DFT results

crystal	space group	case	functional	remark	result
rhabdophane-type samarium(III) phosphate	P6422	-	r2SCAN+rVV10	4f moments left out	total magnetic moment per atom 0.00 μ_B/atom
K2ZnGeTe4	I-42m	-	evGW0 from r2SCAN	-	Eg^dir (evGW₀) 1.85 eV
hexagonal GaTi3N2	P63/mmc	(20-21) face	PBEsol	-	γ_surf 1.93 J/m2
La2NiP	Cmcm	-	r2SCAN	-	theoretical density 5.77 g/cc; energy above the convex hull of competing phases 38 meV/atom; atomisation energy per atom 4.98 eV atom⁻¹; density of states at the Fermi level 0.57 per eV per atom
monoclinic ScTi4N6	C2/m	-	r2SCAN	-	formation enthalpy -1.78 eV atom⁻¹
tetragonal Pd2Ag2Al	I4/mmm	-	r2SCAN	-	total magnetic moment per atom 0.00 μ_B/atom
Hf5MoN6	C2/m	dilute Zn solute	r2SCAN	-	zinc heat of solution 0.16 eV; ΔH_sol(Zn) at saturation 0.23 eV; ΔV per Zn atom -2.1 Å^3
tetragonal barium tungsten oxide	-	-	r2SCAN	-	clamped-ion dielectric permittivity ε(∞) 3.27; wavenumber of the lowest optical phonon at the Γ point 62 1/cm; maximum zone-center phonon frequency with LO-TO splitting 938 1/cm
rhombohedral ZnGaPS	R3m	-	r2SCAN	-	clamped-ion dielectric permittivity ε(∞) 7.23
trigonal Ga4Al2O9	P-3c1	pair: Al Ga	a learned potential, in random cells that it relaxed and DFT didn't	-	E_ord (MLIP energies, cells relaxed with the MLIP and not DFT) 2 meV/atom
Zr3TaFe8	R3m	-	r2SCAN	-	formation enthalpy -0.15 eV atom⁻¹
hexagonal LuGaO3	P63cm	-	HSE06 with spin-orbit coupling where it matters, over all directions	-	conduction-band effective mass 0.37 m₀